DFT results

r²SCAN run on ThCrB4 (Pbam) finished: d ln M/d ln V = 2.19, K = 213 GPa